Calculated properties

PBEsol+D3(BJ)+U run on LaCuCdAs2 in P3m1 finished: computed E_LUMO − E_HOMO = 0.180 eV